formula  case  method  remark  log10 uptake rate on Ru(0001) minus log10 uptake rate on SiOCH at 250 °C  log10 uptake rate on Ru(0001) minus log10 uptake rate on SiOCH at 350 °C
bare Ru(0001) versus methylated amorphous SiO2 (a model of SiOCH), with 2.8 Si-CH3 and 1.4 OH per nm²  initial uptake of (2,4-dimethylpentadienyl)(ethylcyclopentadienyl)ruthenium after the inhibitor trimethoxy(propyl)silane (100 Pa; a full layer wherever it stays), precursor at 10 Pa  transition-state theory on r2SCAN+rVV10 (no better than guessing on published processes)  this method missed its lab check on sticking probabilities; first steps on ideal surfaces, not a film's selectivity; one patch of a glass that a learned potential made; the slab may have a lower form; this approach missed its lab check on selectivity; uptake on Ru(0001) may be too high; uptake on SiOCH may be too low  -3.8  -3.7